Simulation summary

compound	space group	case	method	remark	result
AlGeF₇	Imma	-	r2SCAN	-	D_calc 3.40 g/cm3; E_compound − E_competing phases -2 meV per atom; cohesive energy Ec 4.64 eV per atom
defect chalcopyrite HgGa₂Te₄	I4̄	-	r2SCAN+rVV10	-	volume 32 Å^3/atom
CaGaF₅	C2/c	-	HSE06+D3	-	calculated min. direct gap 8.50 eV; D_calc 3.50 g/cm3; E_compound − E_competing phases -4 meV per atom
Nb₆PbSb	Pm3̄	-	isotropic Eliashberg theory in PBEsol	-	superconducting critical temperature Tc from the isotropic Eliashberg equations 11.4 K
MgZrS₂	P4/mmm	-	PBEsol	-	formation energy -1.4 eV per atom
irarsite (IrAsS)	P2₁3	-	r2SCAN	without LO-TO splitting	highest phonon wavenumber at q = 0 (without LO–TO splitting) 393 1/cm
Sc(SCN)S	Pmmn	-	r2SCAN+rVV10	-	lowest optical phonon frequency -28 1/cm; highest zone-centre phonon wavenumber with the longitudinal-optical (LO) correction 2023 1/cm
CsTa(PO₄)₂	C2/m	gap: G0W0	the Bethe-Salpeter equation (on r2SCAN's bands, from G0W0's gap)	-	calculated lowest dipole-allowed excitonic transition energy (using the G_0W_0 gap) 5.47 eV
SrMg₂Ag₃	P6/mmm	-	r2SCAN	-	magnetic moment 0.0 μ_B/atom
CsPd₅BiS₂	I4mm	-	r2SCAN+rVV10	-	formation energy -0.5 eV per atom
AcBiTe	I4/mmm	wavelength: 555, thickness: 200	PBEsol	-	minimum principal-axis plasma energy ħω_p,min 1.62 eV; intermediate principal plasma energy normalized to the largest 1; optical reflectivity at a wavelength of 555 nm 31 %; −ε1/ε2 at 555 nm 0.00; lightness L* 62; CIE a* -6
ThW₂O₈	I4̄	-	r2SCAN	-	highest Γ-point phonon frequency without LO–TO splitting 937 1/cm; position of the strongest Raman peak between 700 and 1400 cm⁻¹ 937 1/cm; Raman efficiency of the most intense line between 700 and 1400 cm⁻¹ 313.4 10⁻⁹ per cm and steradian; total Raman efficiency S_tot in the 700–1400 cm⁻¹ window without LO lines 557.1 10⁻⁹ per cm and steradian; integrated intensity of the strongest Raman peak between 700 and 1400 cm⁻¹ relative to the whole spectrum 26 %
Y₂Ru₂Te	R3̄m	-	r2SCAN	-	formation energy -0.8 eV per atom
LiBa₂AgAs₂	P6̄m2	-	r2SCAN+rVV10, averaged at 300 K	-	mean hole effective mass mh* 0.28 m0
Cs₄SnSiP₄	I222	-	r2SCAN+rVV10	-	volume 34 Å^3/atom
Cs₂In₂(Te₄O₁₀)(TeO₃)₂	P1̄	-	HSE06	-	magnetic moment 0.0 μ_B/atom